Within hybrid DFT (HSE06), SrCuF4 (I4/mcm) is found to have a mean free path above which phonons carry half of the heat at 300 K (Boltzmann transport, HSE06) of 27.6 nm and a four-phonon scattering fraction for heat-carrying phonons at 300 K (BTE, HSE06) of 13.0 %.
Gd$_4$Te$_7$ (gadolinium telluride) (#115) was studied in hybrid DFT (HSE06), where its mean free path above which phonons carry half of the heat at 300 K (Boltzmann transport, HSE06) equals 4.7 nm, its four-phonon scattering fraction for heat-carrying phonons at 300 K (BTE, HSE06) equals 4.6 % and its κ$_L$/κ$_L$,bulk for a grain size of 50 nm (HSE06, 300 K) equals 87.4 %.
ZrTe$_4$ (zirconium telluride) (#124) was studied in hybrid DFT (HSE06), where its mean free path above which phonons carry half of the heat at 300 K (Boltzmann transport, HSE06) equals 58.0 nm and its four-phonon scattering fraction for heat-carrying phonons at 300 K (BTE, HSE06) equals 3.3 %.
orthorhombic CrVO$_4$ was studied in hybrid DFT (HSE06), where its mean free path above which phonons carry half of the heat at 300 K (Boltzmann transport, HSE06) equals 74.8 nm and its four-phonon scattering fraction for heat-carrying phonons at 300 K (BTE, HSE06) equals 3.0 %.
Ni$_2$AuTeO$_6$ (#1) was studied in hybrid DFT (HSE06), where its mean free path above which phonons carry half of the heat at 300 K (Boltzmann transport, HSE06) equals 51.7 nm and its four-phonon scattering fraction for heat-carrying phonons at 300 K (BTE, HSE06) equals 9.2 %.
Within hybrid DFT (HSE06), Sc$_4$Ga$_2$O (scandium gallium oxide) (#139) is found to have a mean free path above which phonons carry half of the heat at 300 K (Boltzmann transport, HSE06) of 20.2 nm and a four-phonon scattering fraction for heat-carrying phonons at 300 K (BTE, HSE06) of 16.6 %.
MoO(PO$_4$) (#9) was studied in hybrid DFT (HSE06), where its mean free path above which phonons carry half of the heat at 300 K (Boltzmann transport, HSE06) equals 28.8 nm and its four-phonon scattering fraction for heat-carrying phonons at 300 K (BTE, HSE06) equals 19.5 %.
KNaEuNbO$_5$ (#129) was studied in hybrid DFT (HSE06), where its mean free path above which phonons carry half of the heat at 300 K (Boltzmann transport, HSE06) equals 25.9 nm and its four-phonon scattering fraction for heat-carrying phonons at 300 K (BTE, HSE06) equals 11.6 %.
EuGd$_2$S$_4$ (europium gadolinium sulfide) (#122) was studied in hybrid DFT (HSE06), where its mean free path above which phonons carry half of the heat at 300 K (Boltzmann transport, HSE06) equals 21.6 nm and its four-phonon scattering fraction for heat-carrying phonons at 300 K (BTE, HSE06) equals 7.5 %.
RbIn$_3$O$_5$ (rubidium indium oxide) (#62) was studied in hybrid DFT (HSE06), where its mean free path above which phonons carry half of the heat at 300 K (Boltzmann transport, HSE06) equals 8.1 nm and its four-phonon scattering fraction for heat-carrying phonons at 300 K (BTE, HSE06) equals 16.9 %.
Within hybrid DFT (HSE06), MnAs2O6 (P-31m) is found to have a mean free path above which phonons carry half of the heat at 300 K (Boltzmann transport, HSE06) of 32.5 nm and a four-phonon scattering fraction for heat-carrying phonons at 300 K (BTE, HSE06) of 8.0 %.
Within hybrid DFT (HSE06), double perovskite Ba$_2$NiWO$_6$ is found to have a mean free path above which phonons carry half of the heat at 300 K (Boltzmann transport, HSE06) of 22.3 nm and a four-phonon scattering fraction for heat-carrying phonons at 300 K (BTE, HSE06) of 7.5 %.
Within hybrid DFT (HSE06), Gd$_2$WO$_6$ (gadolinium tungsten oxide) (#19) is found to have a mean free path above which phonons carry half of the heat at 300 K (Boltzmann transport, HSE06) of 45.4 nm and a four-phonon scattering fraction for heat-carrying phonons at 300 K (BTE, HSE06) of 3.8 %.